compound & case & method & remark & migration energy of the Sn–vacancy pair on Cu sites along [1̄01] [eV] & migration energy of the Sn–vacancy pair on Cu sites along [12̄1] [eV] \\
\hline
diffusion of Sn in the plane of the coincidence interface of Cu(111) with Si-terminated 3C-SiC(111) & 13:9 coincidence cell, rotation angle 13.9°, SiC strained by -1.4% and -1.4% & r²SCAN & this method missed its lab check; an idealized interface & 1.03 & 1.03 \\